Formula, Space group, System, Functional, Remark, VBM depth below vacuum [eV]
radium telluride, "Fm3̄m, #225", "(110) facet, thickness t = 12.6 Å", LAK, -, 3.98
Ag₂HgGeSe₃Te, "Cm, #8", "(010) facet, thickness t = 12.6 Å", MS0, -, 5.72
CoTeMoO6, P21212, "sheet, 2 layers", r2SCAN, not the ground state, 6.49
CsLi₂Sb, "Pmmn, #59", "(100) facet, thickness t = 9.5 Å", r2SCAN, -, 3.38
Ba3In2Ge4, C2/m, "(110) surface, 8.4 Å film", PBEsol+D3, -, 2.78
K2HgSeTe, P21/m, "(100) surface, 15.9 Å film", HISS+SOC, -, 4.35
Zn₂HfO₄, "Pbam, #55", "(010) facet, thickness t = 9.6 Å", LDA, -, 6.27
La₃Mn₂N₅, "Immm, #71", "(100) facet, thickness t = 3.6 Å", r2SCAN, not the ground state, 1.76
BaLaNO, R3m, "(11-20) surface, 7.5 Å film", r2SCAN, -, 2.18
Pb₃CdSnTe₅, "Cm, #8", "(010) facet, thickness t = 6.7 Å", HISS, -, 5.01
SrH2S2, P-3m1, "sheet, 1 layer", BEEF-vdW, -, 5.65
W2Se3Te, P2/m, "sheet, 2 layers", rVV10, -, 4.64
AgTlO2, R-3m, "(11-20) surface, 12.0 Å film", HSE03, -, 5.67
ordered Cd₀.₆Hg₀.₂Zn₀.₂S, "R3m, #160", "(112̄0) facet, thickness t = 6.1 Å", r2SCAN, -, 6.05
Hg2ZnSeTe2, Cm, "(010) surface, 6.6 Å film", HSE06, -, 5.66
Cd₂HgTe₃, "Cmc2₁, #36", "(110) facet, thickness t = 13.8 Å", HSE12s, -, 5.75
Sn₂HfF₈, -, "point defect Ga_Sn in a sheet, substituted fraction x = 1/8", r2SCAN, doubtful, 5.32
RbSrSb, "P4/nmm, #129", "(101) facet, thickness t = 9.3 Å", HSE06, -, 3.05
ordered Cd₀.₅Hg₀.₅Se₀.₅Te₀.₅, "R3m, #160", "(112̄0) facet, thickness t = 6.7 Å", PBEsol, -, 5.26
ordered Ga₀.₅Al₀.₅BP₂, "Cm, #8", "(010) facet, thickness t = 7.0 Å", optB88-vdW, -, 5.73
16H polytype of cadmium iodide, "P6₃mc, #186", "atomically thin sheet, 2 monolayers", HSE06+D3, -, 7.00
InAl2Sb3, Cc, "(010) surface, 13.3 Å film", HISS+SOC, -, 5.20
cesium hydride, "P6₃/mmc, #194", "(101̄0) facet, thickness t = 14.9 Å", SCAN, -, 2.31
InAlSbAs, P3m1, "(11-20) surface, 8.6 Å film", HISS, -, 5.68